Calculated properties

Task: estimate the PBEsol result for neutral V$_{\mathrm{O}}$ (site 4 of 4) in Ta$_3$NbN$_4$O$_4$ in Cm (36-atom cell, from the pure elements).
Answer: formation energy 5.7 eV

Task: estimate the r2SCAN result for a (001)-oriented slab of Ta$_2$NbGe$_4$Si$_2$ (about 13 Å thick (on the ordered crystal's own axes), with V for the outermost Ge).
Answer: calculated energy gap 0.0 eV

Q: What does PET-OMat-S (machine-learned potential) give for In$_3$GaN$_4$ in Cm?
A: The atomic volume is 15 Å^3/atom.

Q: What does PBEsol give for neutral V$_{\mathrm{In}}$ in YSc$_2$InN$_4$ in P2/m (32-atom cell) (remark: doubtful)?
A: The M$_{tot}$ per cell is 0.301 μ_B and the maximum local spin moment is 0.044 μ_B.

In the lab, SnO2 (P42/mnm) shows an ionisation energy of 7.9 eV.
Task: estimate the LDA result for the scrutinyite-type tin dioxide (001) surface (5.3 Å film).
Answer: IP 7.6 eV

Task: estimate the LDA result for the InAlPSb (11$\bar{2}$0) surface in R3m (10.7 Å film) (remark: doubtful: it includes the strain energy of another functional's geometry).
Answer: specific surface energy 0.7 J/m2

Q: What does PBEsol give for the bismuth oxyselenide (101) surface in I4/mmm (11.2 Å film)?
A: The calculated minimum direct band gap is 1.444 eV.

Task: estimate the PBEsol result for neutral V$_{\mathrm{Pt}}$ in PtFe in C2/m (32-atom cell, Fe-rich) (remark: doubtful: it includes the strain energy of another functional's geometry).
Answer: formation energy 2.7 eV

Task: estimate the LDA result for LaNi$_2$Ge$_2$ in I4/mmm (remark: doubtful: it includes the strain energy of another functional's geometry).
Answer: formation energy -0.7 eV per atom

Q: What does PBEsol give for the (100) surface of ScBS3 in I-4m2 (6.8 Å film)?
A: The specific surface energy is 0.5 J/m2.

Task: estimate the optB88-vdW result for the (100) surface of PtPdGeSi in Pmn21 (3.6 Å film) (remark: doubtful: it includes the strain energy of another functional's geometry).
Answer: specific surface energy 1.1 J/m2

Q: What does PBE give for a neutral Al-on-Ga antisite (site 1 of 2) in GaAlAs2 in Cm (32-atom cell, from the pure elements) (remark: doubtful: it includes the strain energy of another functional's geometry)?
A: The formation energy is -0.3 eV.